First-principles data

At the HSE06 level, CuAg (Pmma) shows a calculated Eg of 0.00 eV. According to TM, SnRh2Ba (R-3m) (ε_[0001] = -1.5%, uniaxial) has a calculated Eg of 0.00 eV. According to PBEsol0, SrLa2HfO6 (R-3) has a calculated Eg of 6.12 eV. At the r²SCAN level, ZrHfCTe (P-6m2) shows a calculated Eg of 0.00 eV.